Calculated properties

With PBEsol, we obtain for Y$_3$Sb$_2$Te in #164 an in-plane ρλ product of 23.35 10⁻¹⁶ Ω m², a product of resistivity and electron mean free path along the c direction of 28.68 10⁻¹⁶ Ω m², a Poisson's ratio ν$_H$ in the Hill approximation of 0.256, a polycrystalline longitudinal sound velocity of 4.336 km/s, a transverse sound velocity v$_t$ of the polycrystalline aggregate of 2.484 km/s and a Θ$_D$ (elastic) of 268.9 K.